Simulation summary

We ran rev-vdW-DF2 on silver gallium ditelluride (space group No. 160) and found that its heat of formation is 0.0 eV/atom. In the lab, AgGaTe2 (I-42d) shows a formation enthalpy of -140.2 kJ/mol.